| Compound | Space group | Method | Result |
|---|---|---|---|
| Rb2CeNpS4 | P2/m | r2SCAN+rVV10 | max. atomic-sphere spin moment m_s 3.64 μB |
| Au₄Pd₃Ca₂ | Fmmm | DFT-r2SCAN | ε_2 at 0.5 eV excluding the intraband (Drude) term 23; ε_2 at 0.75 eV excluding the intraband (Drude) term 36; ε_2 at 1 eV excluding the intraband (Drude) term 46; ε_2 at 1.25 eV excluding the intraband (Drude) term 34; ε_2 at 1.5 eV excluding the intraband (Drude) term 29; ε_2 at 2 eV excluding the intraband (Drude) term 18 |
| Ca2Cr2O7 | C2/m | r2SCAN+U | average Bader charge of Ca 1.65 e; average Bader charge of Cr 2.13 e; average Bader charge of O -1.08 e |
| Sc2Ni2Sn | Cmmm | DFT-r2SCAN | hyperbolic bandwidth 0.00 eV; average interband ε₂ between 800 and 2500 nm 28 |